Calculated properties

We ran PET-OMAD-S+D3(BJ) (machine-learned potential) on K2AuCuSe2 (C2/m) and found that its energy of formation is -0.58 eV/atom.
When Rh4Co (I4/m, #87) is calculated with r2SCAN meta-GGA, the volume is 13.3 Å³/atom.
We ran DFT (PBEsol) on Sb5Ga3As8 (Pmm2, #25) and found that its density of states within about 0.4 eV of the Fermi level is 0.397 states/eV per atom.
When ordered Cd0.25Hg0.25Zn0.5S (I-42m, #121) (under uniaxial strain of +1% in the [001] direction) is calculated with HSE06 hybrid DFT, the calculated smallest direct gap is 2.012 eV, the energy relative to the unstrained cell is 0.251 meV/atom and the uniaxial stress, positive in tension is 0.422 GPa.
We ran DFT (PBEsol) on MgHfNi4 (F-43m) and found that its energy of formation is -0.42 eV/atom.
When ordered YSc0.5Al0.5N2 (C2/m, #12) is calculated with PET-OMat-S+D3(BJ) (machine-learned potential) (remark: without LO-TO splitting), the top optical phonon is 622 cm-1.
When Ga3NiCo2 (P4/mmm, #123) ((001) plane strained biaxially by -1%) is calculated with OFR2, the volume is 11.5 Å³/atom.
When Sc4CSeS2 (Fmmm, #69) is calculated with r2SCAN meta-GGA, the lattice constant a is 7.314 Å, the lattice constant b is 7.318 Å, the lattice constant c is 10.32 Å, the density is 4.026 g/cm³ and the mean distance to the nearest neighbour is 2.441 Å.